Within DD-PBE0 on HSE06 geometries, the S–vacancy pair (SSi–VSi) in Si (charge +1, spin 1/2, about Cs symmetry, nucleus: Si with 4 Si at 2.35 to 2.36 Å, 3.83 Å from the atom with the most spin, mean of 2 alike) (remark: the isotropic part lacks core polarization) is found to have an isotropic part of the ²⁹Si hyperfine tensor of -25.7 MHz and an anisotropic ²⁹Si hyperfine constant b (A∥ = a + 2b) of -4.76 MHz.